α-cristobalite SiO₂(101) with 4.9 Q³ silanols/nm², O atom (in C9H24HfN3O3; bonded to H and O) of the adsorbed product of the step O-Hf(NEtMe)3* + O3 → O-Hf(NEtMe)2(NMeCHMe-OOOH)* (earlier: Hf(NEtMe)4 binds at O-H and loses NEtMe as HNEtMe), coverage 0.61 per nm² by r2SCAN ΔSCF on r2SCAN+rVV10 geometries (remark: not checked against measurements; the product may have lower forms; less sure, as electrons probably drifted into a level that the hole pulls down) -> O 1s core-electron binding energy shift (ΔCEBE) relative to O bound to O in an isolated O₃ molecule -2.05 eV, final-state contribution to the O 1s core-level shift relative to O bonded to O in gas-phase O₃ -1.55 eV
H_i near the interfaces of ZrO₂ with a SiO₂ interlayer on Si(001), 1.0 Å into the Si from interface 1, the upper (001) face of Si against SiO2, bonded to 2 Si at charge +1, bonded to 1 Zr at charge -1 by HISS (remark: one site in one model; shallow levels aren't counted; its depth differs with its charge) -> stable defect charge at EF − EV = 0, with EV that of Si 1 e, q at EF = E_CBM of Si -1 e
amorphous oxide with a metal composition of In:Ga:Zn = 1:2:1, Ga atom (neighbours O at 1.89, 1.91, 1.91, 1.93 and 2.08 Å; nearest metal Ga at 2.81 Å; 4.93 Å from the defect) at an O vacancy (charge +1; the missing O was bonded to 1 In, 1 Ga and 1 Zn; nearest metals Ga at 1.9 Å, Zn at 2.3 Å, In at 2.5 Å, Ga at 3.2 Å and Zn at 3.2 Å) by LAK on r2SCAN geometries (remark: not checked against measurements; a learned potential made the glass; the isotropic part lacks core polarization; this form is never the stable one in HSE06) -> isotropic average Tr(A)/3 of the ⁶⁹Ga hyperfine tensor 89.0 MHz, ⁶⁹Ga hyperfine tensor eigenvalue closest to zero 86.0 MHz, ⁶⁹Ga hyperfine coupling Ayy (intermediate-magnitude principal value) 86.0 MHz, principal ⁶⁹Ga hyperfine coupling constant of largest magnitude 96.0 MHz
Hf-doped InGaZnO₄ (R3m, 25% of Ga sites substituted, 3.1×10²¹ cm⁻³), crystal with Ga and Zn in separate layers, periodic array of neutral dopants, at the undoped r2SCAN lattice, no spin-orbit coupling by DFT-r2SCAN (remark: not checked against measurements) -> rms electron–impurity matrix element times supercell volume at momentum transfer 1.12 Å⁻¹, 2.69 eV from the band edge 58 eV Å³
Mo₃Si (Pm3̄n), randomly distributed Si vacancies, 3.1 per 100 lattice sites, or 12% of the Si sites by r2SCAN on PBEsol geometries -> approximate relative contribution of silicon to the PDOS at EF 2 %, approximate relative contribution of molybdenum to the PDOS at EF 98 %
reaction H2* → 2 H* on Si-terminated tetragonal MoSi2(112) precovered with 12.1 Si per nm², 1.24 nm² cell by optB88-vdW//rev-vdW-DF2 (remark: not checked against measurements; the surface itself rearranges; the layer rearranges into a lower form than its reference) -> reaction energy for separately adsorbed reactants and products -1.13 eV
a-InGaZnO₄ at a low density of 4.75 g/cm³, H atom (of a hydroxyl; nearest O at 0.965 and 2.89 Å; its O has In at 2.13 Å (which has 5 O), In at 2.14 Å (6 O)) at interstitial H (charge +1; as a hydroxyl; nearest metals In at 2.6 Å, In at 2.7 Å, Zn at 3.0 Å, Zn at 3.6 Å and Zn at 3.8 Å) by DFT-r2SCAN (remark: such values missed their lab check, which had only other elements; a learned potential made the glass) -> electric quadrupole coupling constant C_Q of the ²H nucleus 0.308 MHz, asymmetry parameter of the nuclear quadrupole interaction 0.06
iPrOH adsorbed on Ir(111), with a quarter layer of O in fcc hollows (2×2), coverage 0.98 per nm², intact by r2SCAN+rVV10 -> deformation energy of the surface 0.07 eV, distortion energy of the adsorbate, E_dist,ads 0.08 eV, adsorbate-surface interaction energy E_int at the adsorbed geometry -1.38 eV, E_ads,nl (nonlocal dispersion part of the adsorption energy) -0.42 eV
B1 MgO, B on the Mg site, in its lowest form at each charge by DD-r2SCAN (remark: not checked against measurements) -> transition level ε(+1/0) measured from the VBM 6.75 eV, pressure coefficient of the energy separation from the VBM up to the (+1/0) level -5 meV/GPa, d[EC − ε(+1/0)]/dP 70 meV/GPa
the reaction CH3N(CH)CH2CN(CH3)CH3* → CH3N(CH)CH2CN(CH2)CH3* + H* on Co(0001) by r2SCAN+rVV10//rev-vdW-DF2 (remark: not checked against measurements; its magnetic state may differ from rev-vdW-DF2's) -> reaction energy for separately adsorbed reactants and products -0.14 eV
Si3Ge (P-4m2) with Sb on 12.5% of the Ge sites (1.5×10²¹ cm⁻³), ordered alloy, periodic array of neutral dopants, at the undoped r2SCAN lattice, no spin-orbit coupling by TASK on r2SCAN geometries (remark: the same calculation in HSE06 missed its lab check) -> optical effective mass m*_opt from rigidly filling the undoped host's conduction band with as many electrons 0.453 m_0, ħω_p (unscreened, undoped host in the RBA, equal electron density) 2.14 eV
aqueous Si(OH)2-Si on an edge of a ten-atom cage cut from silicon and capped with H, as on a (100) face, before any attack on the bond shown by the dash by ωB97M-V/SMD//B3LYP-D4 -> Si-Si Wiberg bond order (bond to the leaving group) 0.90, intrinsic atomic orbital partial charge on the central silicon atom 1.12 e, IAO atomic charge on the departing Si atom -0.06 e, orbital energy of the HOMO -8.979 eV, E_LUMO (possibly a diffuse state) 0.361 eV